crystal & space group & method & reflectance at a wavelength of 450 nm [%] & reflectance at a wavelength of 550 nm [%] & reflectance at a wavelength of 633 nm [%] & reflectance at a wavelength of 650 nm [%] \\
\hline
tetragonal Ta5Tc3 intermetallic & P4/mmm & r2SCAN & 58 & 58 & 58 & 58 \\
Ti2FeAu & P4/mmm & r2SCAN & 48 & 49 & 49 & 50 \\
rhombohedral Ce3UO8 (cerium uranium oxide) & R-3m & r²SCAN+U & 26 & 20 & 18 & 18 \\
tetragonal Ni8Ga intermetallic & I4/mmm & r2SCAN & 61 & 66 & 66 & 66 \\